DFT results

| Crystal | Symmetry | Case | experiment | Method | Result |
|---|---|---|---|---|---|
| monoclinic HgGeZn2Te4 | C2/m, no. 12 | on the lattice of HgSnZn2Te4 | - | DFT (r2SCAN) | mean density of states in a window of roughly ±0.2 eV centred on EF 0.271 states/eV per atom |
| hexagonal MnGeN2 (manganese germanium nitride) | P63/mmc, no. 194 | - | MnGeN2 (phase not stated): ordered moment 4.8 μB (for Mn, 4.2 K) | rMS-RPBEl | mean density of states in a window of roughly ±0.2 eV centred on EF 0.293 states/eV per atom; near-EF spin polarization -2.62 %; maximum local spin moment 2.763 μ_B |
| AlNi | C2/m | +1.5% biaxial strain in the (001) plane | - | MS-B86bl | mean density of states in a window of roughly ±0.2 eV centred on EF 0.407 states/eV per atom |
| cubic Co7Ag | Fm-3m, no. 225 | on the lattice of Rh7Ag | - | hybrid DFT (HSE06) | mean density of states in a window of roughly ±0.2 eV centred on EF 0.258 states/eV per atom; near-EF spin polarization -4.55 %; maximum local spin moment 2.244 μ_B |
| monoclinic SnReTe4 | C2/m, no. 12 | - | - | r2SCAN+rVV10 | mean density of states in a window of roughly ±0.2 eV centred on EF 0.489 states/eV per atom; near-EF spin polarization 11.71 %; maximum local spin moment 1.399 μ_B |
| WAlO4 | Cmmm | -0.75% uniaxial strain along [010] | - | DFT (PBEsol) | mean density of states in a window of roughly ±0.2 eV centred on EF 0.217 states/eV per atom; strain-induced change in total energy 0.655 meV/atom; uniaxial tensile stress (negative in compression) -2.885 GPa |
| orthorhombic BaNiBi2 | Cmcm, no. 63 | - | - | DFT (PBEsol) | mean density of states in a window of roughly ±0.2 eV centred on EF 0.389 states/eV per atom |
| tetragonal Ca2FeIr4Ge3 | P-4m2, no. 115 | - | - | DFT (r2SCAN) | mean density of states in a window of roughly ±0.2 eV centred on EF 0.477 states/eV per atom; near-EF spin polarization -27.99 %; maximum local spin moment 3.177 μ_B |